ωB97M-V//ωB97X-D3(BJ) run on gas-phase dissociation GaH(OEt)⁻ → GaH + OEt⁻ (remark: not checked against measurements) finished: ΔE of dissociation at 0 K = 2.22 eV
ωB97M-V//ωB97X-D3(BJ) run on splitting of gaseous NiBr⁻ into a neutral nickel atom and a singly charged bromine anion (remark: not checked against measurements; the double hybrid and the other functionals disagree; a ground state's spin is unsure) finished: ΔE of dissociation at 0 K = 1.57 eV
ωB97M-V//ωB97X-D3(BJ) run on SiHI⁺ → H⁺ + SiI in the gas phase (remark: not checked against measurements) finished: ΔE of dissociation at 0 K = 7.74 eV
ωB97M-V//ωB97X-D3(BJ) run on SiClBrI⁻ + Cl dissociation channel of isolated SiCl2BrI⁻ (remark: not checked against measurements) finished: ΔE of dissociation at 0 K = 2.65 eV
ωB97M-V//ωB97X-D3(BJ) run on breakup of the free InH2(NiPr2)⁻ ion into separated InH2 and NiPr2⁻ fragments (remark: not checked against measurements) finished: ΔE of dissociation at 0 K = 2.38 eV
ωB97M-V//ωB97X-D3(BJ) run on gas-phase dissociation AlMe(CF3)⁻ → Al(CF3) + CH3⁻ (remark: not checked against measurements) finished: ΔE of dissociation at 0 K = 3.45 eV
ωB97M-V//ωB97X-D3(BJ) run on neutral loss of H from rearranged gaseous CoHCl2⁺ yielding the fragment ion CoCl2⁺ (remark: not checked against measurements) finished: ΔE of dissociation at 0 K = 3.82 eV
ωB97M-V//ωB97X-D3(BJ) run on gas-phase dissociation Ge(vinyl)⁻ → Ge + C2H3⁻ (remark: not checked against measurements; an atom's spin-orbit lowering may be too small) finished: ΔE of dissociation at 0 K = 3.29 eV
ωB97M-V//ωB97X-D3(BJ) run on dissociation of gaseous Nb(NH2)5⁻ into Nb(NH2)4⁻ and NH2 (remark: not checked against measurements; a ground state's spin is unsure) finished: ΔE of dissociation at 0 K = 3.76 eV
ωB97M-V//ωB97X-D3(BJ) run on gas-phase cleavage of the parent ion ZnI2⁺ into the fragment ion ZnI⁺ and atomic I (remark: not checked against measurements) finished: ΔE of dissociation at 0 K = 1.77 eV
ωB97M-V//ωB97X-D3(BJ) run on the gas-phase dissociation GeMeBr⁺ → GeBr + CH3⁺ (remark: not checked against measurements) finished: ΔE of dissociation at 0 K = 3.76 eV
ωB97M-V//ωB97X-D3(BJ) run on MoCl(CO)5⁺ → CO⁺ + MoCl(CO)4 (gas phase) (remark: not checked against measurements; far from the other functionals) finished: ΔE of dissociation at 0 K = 7.61 eV
ωB97M-V//ωB97X-D3(BJ) run on breakup of the free negative ion InF2Br⁻ into InF2 and Br⁻ fragments (remark: not checked against measurements) finished: ΔE of dissociation at 0 K = 2.27 eV
ωB97M-V//ωB97X-D3(BJ) run on ZrF3(NH3)⁻ + F dissociation channel of isolated ZrF4(NH3)⁻ (remark: not checked against measurements; the ion is at best metastable; a dipole-bound anion wouldn't show in this basis) finished: ΔE of dissociation at 0 K = 6.18 eV
ωB97M-V//ωB97X-D3(BJ) run on gas-phase dissociation AsH(OMe)⁻ → As(OMe)⁻ + H (remark: not checked against measurements) finished: ΔE of dissociation at 0 K = 2.98 eV
ωB97M-V//ωB97X-D3(BJ) run on gas-phase dissociation YMeCl2⁻ → YCl2 + CH3⁻ (remark: not checked against measurements) finished: ΔE of dissociation at 0 K = 4.05 eV